At the RPBE//rev-vdW-DF2 level, MoH2Cp2 adsorbed on Si-terminated tetragonal MoSi2(112) precovered with 19.4 Mo per nm² (surface cell area 1.65 nm²) (remark: the same calculation in rev-vdW-DF2 missed its lab check on clean surfaces; an adsorbate's ring lies on the surface, and has nearly left its metal; an adsorbed state may be short-lived) shows an adsorption energy (negative if bound) of -2.27 eV.

According to optB88-vdW//rev-vdW-DF2, atomic I on Mo3Si(110), Si termination, precovered by 5.9 I per nm² (surface cell area 1.35 nm²) (remark: the same calculation in rev-vdW-DF2 missed its lab check on clean surfaces) has an adsorption energy (negative if bound) of -1.27 eV and a change in adsorption energy from the clean surface (positive if weaker) of 1.28 eV.

According to rev-vdW-DF2, Sc(N(CH3)2)3 adsorbed on Al/Sc-terminated Al3Sc(111) precovered with 3.4 N(CH3)2 per nm² (surface cell area 2.03 nm²) (remark: this method missed its lab check on clean surfaces; the layer rearranges into a higher form than its reference, and a lower one may exist; an adsorbed state may be short-lived) has an adsorption energy (negative if bound) of -1.16 eV and a change in adsorption energy from the clean surface (positive if weaker) of 1.60 eV.

According to vdW-DF2, SiMe3(NMe2) adsorbed on bare WC(0001), ending in W (1.14 intact molecules per nm²) (remark: the same calculation in r2SCAN+rVV10 missed its lab check; at best metastable, as a reacted form is lower in r2SCAN+rVV10) has an adsorption energy (negative if bound) of -0.64 eV.

At the optB88-vdW//rev-vdW-DF2 level, Ni(dmap)2 adsorbed on Al/Ni-terminated NiAl(110) precovered with 4.9 C2H5 per nm² (1.64 nm² cell, dmap: 1-dimethylamino-2-propoxide) (remark: the same calculation in rev-vdW-DF2 missed its lab check on clean surfaces) shows an adsorption energy (negative if bound) of -1.10 eV.

At the RPBE//rev-vdW-DF2 level, SiH4 adsorbed on Si-terminated PtSi(011) (axes b < a < c) precovered with 15.8 Si per nm² (1.58 nm² cell) (remark: the same calculation in rev-vdW-DF2 missed its lab check on clean surfaces; the search may have missed a lower arrangement of the layer) shows an adsorption energy (negative if bound) of 0.13 eV and a change in adsorption energy from the clean surface (positive if weaker) of 0.01 eV.

At the optB88-vdW//rev-vdW-DF2 level, Ru(dmbd)(CO)3 adsorbed on Al-terminated RuAl(100) precovered with 22.3 Ru per nm² (1.61 nm² cell, dmbd: 2,3-dimethylbutadiene) (remark: the same calculation in rev-vdW-DF2 missed its lab check on clean surfaces; an adsorbed state may be short-lived; it may split as it lands; the search may have missed a lower arrangement of the layer) shows an adsorption energy (negative if bound) of -5.26 eV.

At the optB88-vdW//rev-vdW-DF2 level, Rh(hfac)(CO)2 adsorbed on Rh(111) precovered with 5.7 CO per nm² (1.57 nm² cell, hfac: hexafluoroacetylacetonate) (remark: the same calculation in rev-vdW-DF2 missed its lab check on clean surfaces) shows an adsorption energy (negative if bound) of -2.69 eV and a change in adsorption energy from the clean surface (positive if weaker) of 0.72 eV.

According to ωB97M-V//r2SCAN+rVV10, SiMe3(NHSiMe3) adsorbed on bare rutile SnO2(110) (0.78 intact molecules per nm²) (remark: not checked against measurements; depends on the slab's thickness; at best metastable, as a reacted form is lower in r2SCAN+rVV10) has an adsorption energy (negative if bound) of -2.45 eV.

According to vdW-DF2, TaCl5 adsorbed on the bare (111) facet of Pt (0.94 intact molecules per nm²) (remark: the same calculation in r2SCAN+rVV10 missed its lab check) has an adsorption energy (negative if bound) of -0.62 eV.

At the RPBE//rev-vdW-DF2 level, AlH(CH3)2 adsorbed on the I-precovered Al-terminated θ-CuAl2(001) surface (6.8 I atoms/nm²) (surface cell area 1.46 nm²) (remark: the same calculation in rev-vdW-DF2 missed its lab check on clean surfaces; the surface itself rearranges; an adsorbed state may be short-lived) shows an adsorption energy (negative if bound) of -0.02 eV.

According to ωB97M-V//r2SCAN+rVV10, O3 on fluorinated anatase TiO2(001) exposing 4.7 terminal F per 100 Å² (0.78 intact molecules per nm²) (remark: not checked against measurements; the real surface's reconstruction is left out) has an adsorption energy (negative if bound) of -0.38 eV.